Computed values

At the PBE+D3(BJ) level, ordered In0.5Ga0.5Se (P63mc) shows a harmonic mean of the directional hole effective masses of 0.144 mₑ.

According to PBE+D4, RbNaLi2O2 (Pmn21) (-1.2% uniaxial strain along [001]) has a harmonic mean of the directional hole effective masses of 1.865 mₑ.